Task: estimate the DFT-PBE result for a 2D sheet of FeCoO₄.
Answer: net magnetic moment 0.5 μB per atom